Compound & Symmetry & Case & Theory & Remark & Magnetization M [μ_B/atom] & observed \\
\hline
hexagonal FeSe & P63/mmc & - & DFT (PBE) & - & 1.18 & - \\
EuPtAl2Ga & Fmm2 & - & PBEsol+U & - & 1.41 & - \\
Cu3Au-type VPt3 & - & - & r2SCAN meta-GGA & - & 0.33 & saturation moment per atom = 0.0253 μB (Cu3Au type, atomically ordered) \\
CoAg & P-6m2 & (11-20) slab, 6.7 Å film & DFT (PBEsol) & - & 0.84 & - \\
vanadium diselenide & P-3m1 & two-dimensional crystal, 1 layer & r2SCAN meta-GGA & - & 0.33 & - \\
FeCo2Pt3 & C2/m & (010) slab, 7.6 Å film & WC & - & 1.37 & - \\
BaCo2As2 & I4/mmm & - & DFT (PBEsol) & - & 0.01 & - \\
B2 FeCo & - & - & DFT (PBE) & - & 2.28 & saturation moment per atom = 2.35 μB (CuZn type, 0 K, ordered state) \\
NiPd & R-3m & (11-20) surface, 6.6 Å film & DFT (PBE) & - & 0.52 & - \\
fct PtFe & - & (110) slab, 3.8 Å film & DFT (PBEsol) & - & 1.77 & - \\
Ca2Ir2SO5 & Cm & - & r2SCAN meta-GGA & - & 0.00 & - \\
Fe2NiSi & F-43m & (110) slab, 7.9 Å film & DFT (PBE) & - & 1.24 & - \\
titanium tribromide & P-1 & two-dimensional crystal, 1 layer & DFT-LDA & - & 0.25 & - \\
CdMnTe2 & P3m1 & (11-20) slab, 9.0 Å film & DFT (PBE) & not the ground state & 1.25 & - \\
C1b NiMnSb & - & (110) slab, 6.3 Å film & DFT (PBE) & - & 1.34 & - \\
rutile vanadium dioxide & - & - & DFT (PBE) & - & 0.33 & - \\
NiIBr & - & sheet & HSE06 hybrid DFT & - & 0.67 & - \\
chromium niobate & I41md & - & HSE03 & - & 0.50 & - \\
Fe3Pt & - & (111)-oriented film, about 11 Å thick, with Mn for the outermost Fe & revPBE & - & 2.43 & - \\
NiAg & P-6m2 & (11-20) slab, 9.6 Å film & revPBE & doubtful & 0.21 & - \\
NiFe & C2/m & (100) surface, 12.3 Å film & DFT (PBE) & - & 1.66 & - \\
CoAl3 & R-3m & (11-20) surface, 4.2 Å film & r2SCAN meta-GGA & - & 0.38 & - \\
NiCu & C2/m & (100) surface, 9.9 Å film & DFT (PBEsol) & - & 0.19 & - \\
Fe7Co & Im-3m & - & LAK & - & 2.56 & - \\
Ti3CrN4 & C2/m & (010) slab, 7.4 Å film & DFT (PBEsol) & - & 0.19 & - \\
W3Mn & R-3m & (0001) slab, 4.5 Å film & DFT-LDA & - & 0.32 & - \\
MnCoF4 & - & (100)-oriented film, about 10 Å thick ({110} on the underlying tetragonal axes), with Br for the outermost F & r2SCAN meta-GGA & - & 1.31 & - \\
indium & - & (111)-oriented film, about 8 Å thick, with Ti for the outermost In & r2SCAN meta-GGA & - & 0.64 & - \\
Rh3Ni2 & C2/m & (100) slab, 11.3 Å film & DFT (PBE) & - & 0.28 & - \\
tetragonal Fe2B & I4/mcm & (101) surface, 8.0 Å film & r²SCAN+rVV10 & - & 1.59 & - \\
VSnS4 & P2/m & sheet, 1 layer & vdW-DF-cx & - & 0.11 & - \\
TiAuAg2 & P4/mmm & - & DFT (PBE) & - & 0.28 & - \\